First-principles data

time-dependent LDA run on KBiS2 in R-3m finished: main EELS peak energy (TDDFT) = 16.1 eV